1. NaPS₃ in No. 161: r2SCAN+rVV10 formation energy -0.6 eV per atom
2. Ni₃Ga₃Si₄ in No. 229: r2SCAN formation energy -0.3 eV per atom
3. Y2GeSbS2 in P-4m2: PBEsol formation energy -1.5 eV per atom
4. Na₂BaPb in No. 216: BEEF-vdW formation energy -0.3 eV per atom